{"compound": "Al(CH₃)₂Cl* on Al-terminated RuAl(100) at a preadsorbed EtCp coverage of 2.5 nm⁻²", "system": "supercell area of 1.61 nm²", "method": "rev-vdW-DF2", "remark": "the search may have missed a lower arrangement of the layer", "d_min(Al_ads-Al_surf) [angstrom]": 2.58, "d(Al_ads–Ru_surf), shortest [angstrom]": 2.58, "d(C_ads–Al_surf), shortest [angstrom]": 2.25, "d(Cl_ads–Al_surf), shortest [angstrom]": 2.42, "longest Al-C bond length in the adsorbate [angstrom]": 2.16, "Al-Cl bond length of the adsorbed species [angstrom]": 2.38}